Calculated properties

Formula & Space group & System & Theory & Defect formation enthalpy ΔHf [eV] \\
\hline
CaCu3Ti4O12 & Im-3 & neutral Ti vacancy, Ti-rich & r2SCAN & 12.68 \\
Cu2YO4 & No. 15 & neutral O-site vacancy (V(O)), site 8f at 0.21 0.42 0.1, O-rich & r2SCAN & 2.58 \\
chalcopyrite GaAgSe2 & No. 122 & neutral Ga-site vacancy (V(Ga)), Ga-rich & r2SCAN & 3.85 \\
weberite GaCuNa2F7 & - & neutral Na-site vacancy (V(Na)), site 4e at 0 0.23 0.25, Na-rich & r2SCAN & 4.13 \\
K2NiF4-type Ca2SiO4 & - & neutral Si-site vacancy (V(Si)), Si-rich & r2SCAN & 13.28 \\
RuN2 & Pnnm & neutral Ru vacancy, Ru-rich & r2SCAN & 1.61 \\
Sc5SeS5 & C2/m & neutral Sc vacancy, site 2a at 0 0 0, Sc-rich & r2SCAN & 1.56 \\
3R-MoSeS & R3m & neutral S vacancy, S-rich & r²SCAN+rVV10 & 3.31 \\